clean Si(100)-p(2×2) surface with asymmetric dimers, O atom (in ClMoO2; bonded to Mo) of the adsorbed product of the step MoO2Cl2 → MoO2Cl* + Cl*, coverage 0.85 × 10¹⁴ cm⁻²; HSE06 ΔSCF on r²SCAN+rVV10 geometries (remark: its lab check passed, but had no case like this; the product may have lower forms; less sure, as electrons probably drifted into a level that the hole pulls down); core-level O 1s binding energy (from the vacuum level of the adsorbate-free surface, calibrated to one measured line) 535.78 eV
Si–N bond cleavage by aqueous H2PO4⁻ in the silicon nitride cluster model Si(NH2)3-N(SiH3)2, 1 M etchant, 3 more waters treated explicitly, associative channel; r²SCAN-D4/SMD//B3LYP-D4 (remark: this method missed its lab check); Gibbs energy of the product complex relative to the separated reactants (25 °C) -75.9 kJ/mol
an isolated pair of neutral Co and Ir atoms, lowest electronic state found, head-on collision, by centre-of-mass energy; scalar-relativistic Hartree-Fock (remark: not checked against measurements); distance of closest approach (at 300 eV) 0.858 Å; distance of closest approach (at 1000 eV) 0.649 Å; distance of closest approach (at 3000 eV) 0.4735 Å
Sc-doped wurtzite GaN with Sc on 41.7% of cation sites, (0001)-oriented film at +1% epitaxial strain, biaxial, one Ga28Sc20N48 special quasirandom structure, uniform switching through the hexagonal layered (h-BN-type) phase; r²SCAN; spontaneous polarization (half the charge switched along c) 106.0 μC/cm²
heavily doped GaAs (F-43m) with 3.7% substitution of As by Ge ([Ge] = 8.1×10²⁰ cm⁻³), non-SOC calculation, ordered array of neutral impurities, host at its undoped r2SCAN lattice constants; HSE06 on r²SCAN geometries (remark: not checked against measurements); Fermi level below the valence band edge (undoped host with as many holes in rigid bands) 0.255 eV; density of states at the Fermi level (undoped host with as many holes in rigid bands) 5e+21 per eV per cm³
a free-standing (100) film of 6 cation layers cut from monoclinic (P21/c) HfO2, with 4 H2O taken up on each face per 27 Å² cell; r²SCAN+rVV10 (remark: not checked against measurements; some molecules are loosely bound and turn easily; sensitive to the arrangement of H; the k-mesh can miss a band edge); ionisation energy (mean of both faces) 7.62 eV; electron affinity (mean of both faces) 3.01 eV; computed band gap (counting any surface states) 4.6 eV
amorphous ternary oxide containing indium and gallium in a mole ratio of 1 to 1, O atom (bonded to 4 In and 1 Ga at 2.19 to 2.36 Å), no defects, quench #3; HSE06 on r²SCAN geometries (remark: such values missed their lab check; a learned potential made the glass); quadrupole coupling C_Q of ¹⁷O -1.94 MHz
gaseous GaMe2(OtBu), name: (tert-butoxo)dimethylgallium; r²SCAN-D4//ωB97X-D3(BJ) (remark: not checked against measurements); vertical ionization energy 8.77 eV; adiabatic ionization energy 8.22 eV
Ni(EtCp) adsorbed on Si-terminated NiSi2(111); rev-vdW-DF2; shortest bond from adsorbate Ni to surface Si 2.27 Å; shortest bond from adsorbate Ni to surface Ni 2.59 Å; shortest bond from adsorbate C to surface Si 2.00 Å; longest C-C bond length within the adsorbate 1.53 Å; longest Ni-C bond length within the adsorbate 2.25 Å
β-Si3N4(0001) with surface densities of 6.0 NH2/nm² and 6.0 NH/nm², etch step (*N)2Si(OH)2 + H2O(g) → (*N)Si(OH)3 + *NH (H2O breaking the Si-N back bond; once the site has reacted with 1 H2O; the site also has a dative bond to *NH2), in-plane supercell area: 1.50 nm2; HSE06-D3(BJ)//r²SCAN+rVV10 (remark: not checked against measurements); adsorption energy before reaction (negative if bound) -0.56 eV
layered hexagonal Al0.75Sc0.25N alloyed with La (8.33% of the cation sublattice), flat layers imposed, ε_xx = ε_yy = -2% referred to the wurtzite phase's (0001) plane, one SQS realization, Al32Sc12La4N48; r²SCAN+rVV10 (remark: not checked against measurements); lattice constant a 3.226 Å; lattice constant c 5.016 Å
gas-phase reaction InCl2(O2CH) → InHCl2 + CO2; PBE0-D3(BJ) (remark: not checked against measurements); reaction enthalpy at 298 K 67.2 kJ/mol; reaction entropy at 298 K and 1 bar 152 J/(mol K)